{"compound": "C8H6BrN", "space_group": "P-1", "method": "r2SCAN+rVV10", "electrons per atom (filled shells, C 2p)": 2.7, "band centre from the valence band top (filled shells, C 2p) [eV]": -4.30, "electrons per atom (filled shells, H 1s)": 0.7, "band centre from the valence band top (filled shells, H 1s) [eV]": -4.86, "electrons per atom (filled shells, N 2p)": 3.5, "band centre from the valence band top (filled shells, N 2p) [eV]": -2.94}
{"compound": "Ba3O9Tm4", "space_group": "R32", "method": "DFT-r2SCAN", "electrons per atom (filled shells, Ba 5p)": 5.9, "band centre from the valence band top (filled shells, Ba 5p) [eV]": -10.95, "electrons per atom (filled shells, Tm 5d)": 1.3, "band centre from the valence band top (filled shells, Tm 5d) [eV]": -1.95, "electrons per atom (filled shells, O 2p)": 5.1, "band centre from the valence band top (filled shells, O 2p) [eV]": -1.29}
{"compound": "ThCr2Si2-type KNi2Se2", "method": "DFT-r2SCAN", "electrons per atom (filled shells, K 3p)": 6.0, "band centre from the Fermi level (filled shells, K 3p) [eV]": -14.85, "electrons per atom (filled shells, Ni 3d)": 8.7, "band centre from the Fermi level (filled shells, Ni 3d) [eV]": -2.15, "electrons per atom (filled shells, Se 4p)": 4.9, "band centre from the Fermi level (filled shells, Se 4p) [eV]": -4.07}
{"compound": "Ag2Ba2Te3", "space_group": "C2/m", "method": "r2SCAN+rVV10", "electrons per atom (filled shells, Te 5p)": 5.2, "band centre from the valence band top (filled shells, Te 5p) [eV]": -2.04}
{"compound": "IrO6ScSr3", "space_group": "R-3c", "method": "DFT-r2SCAN", "electrons per atom (filled shells, Sc 3d)": 1.3, "band centre from the valence band top (filled shells, Sc 3d) [eV]": -3.87, "electrons per atom (filled shells, Ir 5d)": 7.1, "band centre from the valence band top (filled shells, Ir 5d) [eV]": -2.67, "electrons per atom (filled shells, O 2p)": 5.1, "band centre from the valence band top (filled shells, O 2p) [eV]": -3.70}
{"compound": "Li6Po2Se", "space_group": "I4/mmm", "method": "DFT-r2SCAN", "electrons per atom (filled shells, Po 6p)": 5.3, "band centre from the valence band top (filled shells, Po 6p) [eV]": -1.38, "electrons per atom (filled shells, Se 4p)": 5.4, "band centre from the valence band top (filled shells, Se 4p) [eV]": -2.00}
{"compound": "H3La2P", "space_group": "P-3m1", "method": "DFT-r2SCAN", "electrons per atom (filled shells, La 5d)": 1.9, "electrons per atom (filled shells, La 4f)": 0.2, "band centre from the valence band top (filled shells, La 4f) [eV]": -1.21, "electrons per atom (filled shells, P 3p)": 3.9, "band centre from the valence band top (filled shells, P 3p) [eV]": -0.90, "electrons per atom (filled shells, H 1s)": 1.2}
{"compound": "TaWNi6", "space_group": "Pmm2", "method": "DFT-r2SCAN", "electrons per atom (filled shells, Ta 5d)": 4.1, "band centre from the Fermi level (filled shells, Ta 5d) [eV]": -3.44, "electrons per atom (filled shells, W 5d)": 5.1, "band centre from the Fermi level (filled shells, W 5d) [eV]": -3.52, "electrons per atom (filled shells, Ni 3d)": 8.8, "band centre from the Fermi level (filled shells, Ni 3d) [eV]": -2.35}
{"compound": "CrLi4O12Po2Sb", "space_group": "P1", "method": "DFT-r2SCAN", "electrons per atom (filled shells, Cr 3d)": 3.9, "band centre from the valence band top (filled shells, Cr 3d) [eV]": -4.64, "electrons per atom (filled shells, Sb 5s)": 0.7, "band centre from the valence band top (filled shells, Sb 5s) [eV]": -8.16, "electrons per atom (filled shells, Sb 5p)": 1.1, "band centre from the valence band top (filled shells, Sb 5p) [eV]": -4.94}
{"compound": "Mo4W3", "space_group": "I4/mmm", "method": "DFT-r2SCAN", "electrons per atom (filled shells, W 5d)": 4.8, "band centre from the Fermi level (filled shells, W 5d) [eV]": -3.16, "electrons per atom (filled shells, Mo 4d)": 5.2, "band centre from the Fermi level (filled shells, Mo 4d) [eV]": -3.04}
{"compound": "Sn3SbAs4", "space_group": "Cmmm", "method": "DFT-r2SCAN", "electrons per atom (filled shells, Sn 5s)": 1.6, "band centre from the Fermi level (filled shells, Sn 5s) [eV]": -6.83, "electrons per atom (filled shells, Sn 5p)": 2.1, "electrons per atom (filled shells, Sb 5s)": 1.8, "band centre from the Fermi level (filled shells, Sb 5s) [eV]": -9.03, "electrons per atom (filled shells, Sb 5p)": 2.8}
{"compound": "LuNi2O4", "space_group": "Fd-3m", "method": "r2SCAN+U", "electrons per atom (filled shells, O 2p)": 5.0, "band centre from the Fermi level (filled shells, O 2p) [eV]": -3.28}
{"compound": "AcGaS3", "space_group": "C2/m", "method": "r2SCAN+rVV10", "electrons per atom (filled shells, S 3p)": 4.6, "band centre from the valence band top (filled shells, S 3p) [eV]": -2.01}
{"compound": "Al2CaZn9", "space_group": "I41/amd", "method": "DFT-r2SCAN", "electrons per atom (filled shells, Zn 3d)": 10, "band centre from the Fermi level (filled shells, Zn 3d) [eV]": -8.02, "electrons per atom (filled shells, Al 3p)": 3.6, "band centre from the Fermi level (filled shells, Al 3p) [eV]": -3.97}
{"compound": "Rb2Na12Te7", "space_group": "P-6", "method": "r2SCAN+rVV10", "electrons per atom (filled shells, Rb 4p)": 6.0, "band centre from the valence band top (filled shells, Rb 4p) [eV]": -11.01, "electrons per atom (filled shells, Te 5s)": 1.8, "band centre from the valence band top (filled shells, Te 5s) [eV]": -9.39, "electrons per atom (filled shells, Te 5p)": 5.3, "band centre from the valence band top (filled shells, Te 5p) [eV]": -0.93}
{"compound": "Se6Sn2TaTl3", "space_group": "C2/m", "method": "r2SCAN+rVV10", "electrons per atom (filled shells, Ta 5d)": 3.6, "electrons per atom (filled shells, Se 4p)": 4.5, "band centre from the valence band top (filled shells, Se 4p) [eV]": -3.41}
{"compound": "Ag2CuIn", "space_group": "I-4m2", "method": "DFT-r2SCAN", "electrons per atom (filled shells, Ag 4d)": 9.8, "band centre from the Fermi level (filled shells, Ag 4d) [eV]": -5.30, "electrons per atom (filled shells, Cu 3d)": 9.8, "band centre from the Fermi level (filled shells, Cu 3d) [eV]": -2.85, "electrons per atom (filled shells, In 5s)": 1.4, "band centre from the Fermi level (filled shells, In 5s) [eV]": -6.18}
{"compound": "Co2CrO24P6V3", "space_group": "P1", "method": "r2SCAN+U", "electrons per atom (filled shells, Co 3d)": 7.1, "band centre from the valence band top (filled shells, Co 3d) [eV]": -4.16, "electrons per atom (filled shells, Cr 3d)": 4.0, "band centre from the valence band top (filled shells, Cr 3d) [eV]": -3.28, "electrons per atom (filled shells, V 3d)": 3.0, "band centre from the valence band top (filled shells, V 3d) [eV]": -3.88}
{"compound": "Ag2SnTe4Tl2", "space_group": "Fmm2", "method": "r2SCAN+rVV10", "electrons per atom (filled shells, Tl 6s)": 1.9, "band centre from the valence band top (filled shells, Tl 6s) [eV]": -5.08, "electrons per atom (filled shells, Tl 6p)": 1.1, "electrons per atom (filled shells, Ag 4d)": 9.9, "band centre from the valence band top (filled shells, Ag 4d) [eV]": -4.12, "electrons per atom (filled shells, Sn 5s)": 1.4}
{"compound": "Ba3FeNb2O9", "space_group": "C2/m", "method": "r2SCAN+U", "electrons per atom (filled shells, Ba 5p)": 5.9, "band centre from the valence band top (filled shells, Ba 5p) [eV]": -12.11, "electrons per atom (filled shells, Fe 3d)": 6.1, "band centre from the valence band top (filled shells, Fe 3d) [eV]": -3.60, "electrons per atom (filled shells, Nb 4d)": 2.5, "band centre from the valence band top (filled shells, Nb 4d) [eV]": -5.00}
{"compound": "KTl2BiBr6", "space_group": "R3", "method": "r2SCAN+rVV10", "electrons per atom (filled shells, K 3p)": 6.0, "band centre from the valence band top (filled shells, K 3p) [eV]": -12.13, "electrons per atom (filled shells, Tl 6s)": 2.0, "band centre from the valence band top (filled shells, Tl 6s) [eV]": -3.24, "electrons per atom (filled shells, Tl 6p)": 0.8, "electrons per atom (filled shells, Bi 6s)": 2.0}
{"compound": "MgAuZnGa", "space_group": "R3m", "method": "DFT-r2SCAN", "electrons per atom (filled shells, Au 5d)": 9.7, "band centre from the Fermi level (filled shells, Au 5d) [eV]": -5.53, "electrons per atom (filled shells, Zn 3d)": 10, "band centre from the Fermi level (filled shells, Zn 3d) [eV]": -7.59, "electrons per atom (filled shells, Ga 4s)": 1.5, "band centre from the Fermi level (filled shells, Ga 4s) [eV]": -6.85}
{"compound": "Ba4InRh", "space_group": "C2/c", "method": "DFT-r2SCAN", "electrons per atom (filled shells, In 5p)": 3.4, "band centre from the Fermi level (filled shells, In 5p) [eV]": -0.78}
{"compound": "C5Ti5W", "space_group": "C2/m", "method": "DFT-r2SCAN", "electrons per atom (filled shells, Ti 3d)": 2.8, "band centre from the Fermi level (filled shells, Ti 3d) [eV]": -3.07, "electrons per atom (filled shells, W 5d)": 4.6, "electrons per atom (filled shells, C 2p)": 3.4, "band centre from the Fermi level (filled shells, C 2p) [eV]": -3.99}
{"compound": "KOH", "space_group": "P21/c", "method": "DFT-r2SCAN", "electrons per atom (filled shells, K 3p)": 6.0, "band centre from the valence band top (filled shells, K 3p) [eV]": -11.94, "electrons per atom (filled shells, O 2p)": 5.2, "band centre from the valence band top (filled shells, O 2p) [eV]": -1.34, "electrons per atom (filled shells, H 1s)": 0.3, "band centre from the valence band top (filled shells, H 1s) [eV]": -4.23}
{"compound": "Ba2F7Y", "space_group": "C2/c", "method": "DFT-r2SCAN", "electrons per atom (filled shells, Ba 5p)": 5.9, "band centre from the valence band top (filled shells, Ba 5p) [eV]": -8.69, "electrons per atom (filled shells, Y 4d)": 0.9, "band centre from the valence band top (filled shells, Y 4d) [eV]": -2.15, "electrons per atom (filled shells, F 2p)": 5.7, "band centre from the valence band top (filled shells, F 2p) [eV]": -1.34}
{"compound": "La4As2PS", "space_group": "P2/m", "method": "r2SCAN+rVV10", "electrons per atom (filled shells, La 5d)": 1.9, "electrons per atom (filled shells, La 4f)": 0.2, "band centre from the Fermi level (filled shells, La 4f) [eV]": -2.18, "electrons per atom (filled shells, As 4s)": 1.5, "band centre from the Fermi level (filled shells, As 4s) [eV]": -10.32, "electrons per atom (filled shells, As 4p)": 3.8}
{"compound": "Ru4ScZr5", "space_group": "P4/mmm", "method": "DFT-r2SCAN", "electrons per atom (filled shells, Sc 3d)": 1.8, "band centre from the Fermi level (filled shells, Sc 3d) [eV]": -1.24, "electrons per atom (filled shells, Zr 4d)": 2.9, "band centre from the Fermi level (filled shells, Zr 4d) [eV]": -2.61, "electrons per atom (filled shells, Ru 4d)": 7.4, "band centre from the Fermi level (filled shells, Ru 4d) [eV]": -2.80}
{"compound": "Al2GaMg6", "space_group": "C2/c", "method": "DFT-r2SCAN", "electrons per atom (filled shells, Ga 4s)": 1.7, "band centre from the Fermi level (filled shells, Ga 4s) [eV]": -6.24, "electrons per atom (filled shells, Ga 4p)": 3.5, "band centre from the Fermi level (filled shells, Ga 4p) [eV]": -2.46, "electrons per atom (filled shells, Al 3p)": 2.9, "band centre from the Fermi level (filled shells, Al 3p) [eV]": -3.27}
{"compound": "Cs2K2O5Te", "space_group": "P42/mnm", "method": "DFT-r2SCAN", "electrons per atom (filled shells, Te 5p)": 1.4, "band centre from the valence band top (filled shells, Te 5p) [eV]": -4.35, "electrons per atom (filled shells, O 2p)": 5.1, "band centre from the valence band top (filled shells, O 2p) [eV]": -1.73}
{"compound": "Al2Ca5Ge2N8", "space_group": "Pbcn", "method": "DFT-r2SCAN", "electrons per atom (filled shells, N 2p)": 4.6, "band centre from the valence band top (filled shells, N 2p) [eV]": -2.28}
{"compound": "GaOTi3", "space_group": "Cmcm", "method": "DFT-r2SCAN", "electrons per atom (filled shells, O 2p)": 4.9, "band centre from the Fermi level (filled shells, O 2p) [eV]": -7.70}